DFT results

Calculations on TaNbP2 (space group Imm2) with GGA-PBE yield an electronic density of states near the Fermi level (within about 0.2 eV) of 0.181 states/eV per atom and a mean magnitude of the group velocity on the Fermi surface of 3.600 10⁵ m/s.
Calculations on In₄N₃As (space group Pmm2) (at 5 GPa) with GGA-PBEsol yield an electronic density of states near the Fermi level (within about 0.2 eV) of 0.106 states/eV per atom.
With GGA-PBE, we obtain for α-nickel(II) sulfide (+1.5% axial strain in the [11̄00] direction) an electronic density of states near the Fermi level (within about 0.2 eV) of 0.660 states/eV per atom, a mean magnitude of the group velocity on the Fermi surface of 3.294 10⁵ m/s, a strain energy Es of 0.497 meV per atom and a uniaxial stress σ (positive in tension) of 0.931 GPa.
With WC, we obtain for VFeCoNi (space group Pmmm) (remark: doubtful) an electronic density of states near the Fermi level (within about 0.2 eV) of 0.486 states/eV per atom, a mean magnitude of the group velocity on the Fermi surface of 3.105 10⁵ m/s, a spin polarization near EF of -75.35 % and a maximum spin magnetic moment on a single atom of 1.928 μB.
Calculations on LaTiO₂S (space group P4/mmm) (at 2 GPa) with DFT-LDA yield an electronic density of states near the Fermi level (within about 0.2 eV) of 0.357 states/eV per atom.
Calculations on NbW (space group Cmmm) with PW91 yield an electronic density of states near the Fermi level (within about 0.2 eV) of 0.597 states/eV per atom and a mean magnitude of the group velocity on the Fermi surface of 7.824 10⁵ m/s.
With DFT-LDA, we obtain for a sheet of MoTe2 (+1.5% uniaxial strain in its plane, at right angles to a shortest lattice vector, other dimensions held) (remark: doubtful) an electronic density of states near the Fermi level (within about 0.2 eV) of 0.219 states/eV per atom.
With DFT-LDA, we obtain for TaWCSi (space group R3m) (biaxially strained by +2% in the (0001) plane) an electronic density of states near the Fermi level (within about 0.2 eV) of 0.727 states/eV per atom and a mean magnitude of the group velocity on the Fermi surface of 4.029 10⁵ m/s.
With DFT-LDA, we obtain for lithium osmate (space group R3̄c) (biaxially strained by -3% in the (0001) plane) an electronic density of states near the Fermi level (within about 0.2 eV) of 0.562 states/eV per atom.
With revTPSS, we obtain for AgIn2Sn (space group Cmmm) an electronic density of states near the Fermi level (within about 0.2 eV) of 0.457 states/eV per atom.
Calculations on ScPt₃B (space group Pm3̄m) with SCAN (remark: doubtful: the average over energy may be far from the value at the Fermi level itself, and can even change the other way) yield an electronic density of states near the Fermi level (within about 0.2 eV) of 0.561 states/eV per atom.
With GGA-PBEsol, we obtain for NbWCSi (space group Pmm2) an electronic density of states near the Fermi level (within about 0.2 eV) of 0.438 states/eV per atom and a mean magnitude of the group velocity on the Fermi surface of 4.045 10⁵ m/s.
With GGA-PBEsol, we obtain for Yb2RbTlS2Se2 (space group R3m) (-3.6% biaxial strain in the (0001) plane, other dimensions held) (remark: doubtful) an electronic density of states near the Fermi level (within about 0.2 eV) of 1.492 states/eV per atom.
With PBE+D3(BJ), we obtain for a 2D slab of PbGeS₂Se₂ an electronic density of states near the Fermi level (within about 0.2 eV) of 0.275 states/eV per atom.
Calculations on ordered W₀.₇₅Mo₀.₂₅ (space group R3̄m) with r2SCAN meta-GGA yield an electronic density of states near the Fermi level (within about 0.2 eV) of 0.432 states/eV per atom and a mean magnitude of the group velocity on the Fermi surface of 8.112 10⁵ m/s.
With r2SCAN meta-GGA, we obtain for CrTiHfN₃ (space group I4mm) (applied [110]–[001] shear of +2.25%) an electronic density of states near the Fermi level (within about 0.2 eV) of 0.358 states/eV per atom, a spin polarization near EF of 1.96 % and a maximum spin magnetic moment on a single atom of 2.756 μB.
With GGA-PBEsol, we obtain for WAg (space group Pm3̄m) an electronic density of states near the Fermi level (within about 0.2 eV) of 1.231 states/eV per atom, a mean magnitude of the group velocity on the Fermi surface of 3.867 10⁵ m/s and an E − E(Cmmm) of 507.3 meV per atom.
With DFT-LDA, we obtain for ordered Hf₀.₅Zr₀.₅C (space group R3̄m) (biaxially strained by +1% in the (0001) plane) an electronic density of states near the Fermi level (within about 0.2 eV) of 0.147 states/eV per atom, a strain energy Es of 3.831 meV per atom and an average in-plane stress (σxx + σyy)/2 (tensile > 0) of 5.206 GPa.
Calculations on Ni3Si (space group Pm-3m) with revPBE (remark: doubtful) yield an electronic density of states near the Fermi level (within about 0.2 eV) of 0.491 states/eV per atom.
Calculations on PdAu (space group R-3m) (+1.5% biaxial strain in the (10-10) plane) with GGA-PBE yield an electronic density of states near the Fermi level (within about 0.2 eV) of 0.655 states/eV per atom, a mean magnitude of the group velocity on the Fermi surface of 5.087 10⁵ m/s, a strain energy Es of 4.434 meV per atom and an average in-plane stress (σxx + σyy)/2 (tensile > 0) of 2.819 GPa.
Calculations on Th3Ge2 (space group P4/mbm) with GGA-PBEsol yield an electronic density of states near the Fermi level (within about 0.2 eV) of 0.834 states/eV per atom.
With GGA-PBE, we obtain for ZrSi₃ (space group I4/mmm) (keeping the ZrGa₃ lattice) an electronic density of states near the Fermi level (within about 0.2 eV) of 0.531 states/eV per atom and a mean magnitude of the group velocity on the Fermi surface of 5.323 10⁵ m/s.
Calculations on Pt₃PdSi₄ (space group Pm) (keeping the Pt₃NiSi₄ lattice) with GGA-PBE yield an electronic density of states near the Fermi level (within about 0.2 eV) of 0.219 states/eV per atom.
With optB86b-vdW, we obtain for Ni3Au3Sn2 (space group R-3m) (+1.5% biaxial strain in the (11-20) plane) an electronic density of states near the Fermi level (within about 0.2 eV) of 0.461 states/eV per atom.